{"compound": "Ti₆Mo₂Al₃Co", "space_group": "#65", "method": "PET-OMat-S (machine-learned potential)", "S-wave velocity of the polycrystalline material [km s⁻¹]": 3.322, "elastic Debye temperature θD [K]": 441.7}
{"compound": "Cd₅ZnS₄Te₂", "space_group": "#156", "system": "neutral Cd monovacancy (VCd) (site 4 of 5), 36 atoms per supercell", "method": "r²SCAN", "mean outward displacement of first-shell atoms from the defect site [Å]": -0.361, "greatest distance moved by any host atom [Å]": 0.376}
{"compound": "CaCu7O12", "space_group": "Im-3", "system": "neutral H interstitial, 40-atom cell", "method": "r²SCAN", "density of states within about 0.4 eV of the Fermi energy [states/eV per atom]": 0.373}
{"compound": "PdNi₇", "space_group": "#225", "system": "Cd incorporated on the Pd sublattice (CdPd), 1 out of 4", "method": "r²SCAN", "remark": "doubtful: the average over energy may be far from the value at the Fermi level itself, and can even change the other way", "spin polarization near the Fermi level [%]": -75.68}